First-principles data

La4Ge3 (I-43d), (211) surface by r2SCAN+rVV10 → surface energy σ 1.14 J m-2
monoclinic Ca2B2S5 (C2/c) by HSE → theoretical minimum vertical gap between the valence and conduction bands 3.73 eV, density 2.55 g cm⁻³, ΔE vs. competing phases 39 meV/atom
orthorhombic HfSnSe4 (Pmc21) by HSE → theoretical minimum vertical gap between the valence and conduction bands 0.92 eV
K3SrCaY3Mn4O16 (P-1) by r²SCAN → weighted surface energy of the Wulff shape 0.56 J m-2, percentage of total facet area from the dominant form in the equilibrium morphology 66 %, flatness of the equilibrium crystal shape 3.33, formation energy of a 5 nm nanoparticle -2.613 eV/atom